Si self-diffusion along the Σ9 (221)[1-10] symmetric tilt grain boundary in diamond-cubic Si, charge 0
functional: DFT-PBEsol
remark: not checked against measurements; not relaxed in its magnetic state; a lower path may exist
vacancy migration barrier along [1$\bar{1}$0] (Si vacancy): 0.27 eV
vacancy migration barrier along [11$\bar{4}$] (Si vacancy): 0.68 eV